Ba$_{3}$Sb$_{2}$O$_{6}$(001) (#2) was studied in r²SCAN, where its adsorption energy of O by the try's functional equals 1.68 eV. CdCu$_{2}$GeTe$_{4}$(001) (#121) (slab: large) was studied in r²SCAN+rVV10, where its adsorption energy of O by the try's functional equals 1.109 eV, its adsorption energy of OOH by the try's functional equals 4.17 eV and its adsorption energy of O less that of OOH by the try's functional equals -3.06 eV.